Computed values

formula & symmetry & functional & refractive index in the long-wavelength limit & electronic contribution to the dielectric constant & long-wavelength birefringence & birefringence Δn at 589 nm & E$_{onset}$ (direct absorption, α = 1/μm) [eV] & calculated excess of the optical onset over the energy gap [eV] \\
\hline
Na2LiRhH4 & Cmcm & r2SCAN shifted to the HSE06 gap & 2.47 & 6.08 & 1.229 & 0.470 & 1.51 & 0.06 \\